DFT results

We ran PBEsol+DMFT at 600 K with a fixed double counting, paramagnetic on BeNiFe2Sc4 (R-3m, #166) (double counting: fixed, bands: pbesol, kelvin: 600) and found that its paramagnetic DMFT band gap is 0.0 eV, its ratio of the DMFT effective mass to the band mass is 1.54, its electronic specific heat coefficient γ per formula unit from dynamical mean-field theory is 32.5 mJ/(mol K²), its maximum single-axis long-lived local moment of the paramagnetic phase from DMFT is 0.77 μ_B and its highest DMFT-calculated instantaneous local moment along the quantization axis is 1.94 μ_B.
When Fe6TaHf (P-6m2, #187) (double counting: fixed, bands: r2scan, kelvin: 600) is calculated with r²SCAN+DMFT at 600 K with a fixed double counting, paramagnetic, the paramagnetic DMFT band gap is 0.0 eV, the maximum single-axis long-lived local moment of the paramagnetic phase from DMFT is 1.22 μ_B and the highest DMFT-calculated instantaneous local moment along the quantization axis is 2.08 μ_B.